Computed values

At the r²SCAN+SOC level, an I_S center in monoclinic Sc4PSe2S in P2/m (substitution level 1/4) shows a density of states within about 0.4 eV of the Fermi level of 0.484 states/eV per atom. According to r²SCAN+D3(BJ)-ATM, a 2D sheet of tetragonal Y2O2BrI in P4mm (1 layer thick) has an ionization potential of 6.50 eV. According to r²SCAN+rVV10, a rhombohedral MgCN2(10-10) slab in R-3m (slab thickness = 5.6 Å) (remark: doubtful: the cells may differ in a second way, such as a distortion that only some of them made, so their differences needn't come from the stated change) has an ionization potential of 5.35 eV. According to r²SCAN+D3(BJ)+SOC, a V_Te^0 center (site 3 of 8) in trigonal HfZr2PtTe8 in P3m1 (36-atom supercell, referenced to the pure elements) (remark: doubtful: it includes the strain energy of another functional's geometry) has a formation energy of 3.00 eV. According to DFT (LDA), hexagonal Zr6ZnSb2 in P-62m has a density of states within about 0.2 eV of the Fermi level of 0.672 states/eV per atom. At the DFT-PBEsol level, Cl substituting for C (site 4 of 4) in Ta2TiC3 in P-3m1 (1 in 24) shows a substitution energy of 3.09 eV. At the HISS level, hexagonal Co2Sn3 in P6_3/mmc shows a theoretical band gap of 0.00 eV. According to HSE12s, the (100) surface of Co2Ge3O8 in C2/m (14.3 Å film) has an ionization potential of 6.44 eV. At the WC level, a V_Fe^0 center in hexagonal LaFe2Ga9 in P6/mmm (24-atom host supercell) shows a density of states within about 0.4 eV of the Fermi level of 0.431 states/eV per atom. At the DFT-PBEsol level, UWB4 in Cmmm (remark: doubtful) shows a largest spin moment on one atom of 0.509 μB. According to r²SCAN+SOC, a tetragonal CaYPt2(110) slab in P4/mmm (slab thickness = 12.2 Å) has a work function of 3.15 eV. At the DFT-PBEsol level, the (010) surface of UFeSi in Pnma (5.8 Å film) shows a surface energy of 2.12 J/m2. According to DFT-r2SCAN, the (100) surface of CaFeO2Cl in C2/m (18.7 Å film) (remark: not the ground state) has a largest spin moment on one atom of 3.940 μB. According to DFT-HSE06, a Mg_Na center in monoclinic NaOH in P2_1/m (substitution level 1/8) (remark: doubtful) has a net spin moment of the cell of 0.250 μB and a largest spin moment on one atom of 0.002 μB. According to DFT-PBEsol, tetragonal BaAg3In in I4mm has a density of states within about 0.4 eV of the Fermi level of 0.482 states/eV per atom. According to TASK, a V_P^0 center (site 2 of 2) in monoclinic In2PAs in Cc (32-atom host supercell) has a theoretical gap between filled and empty levels of 0.000 eV.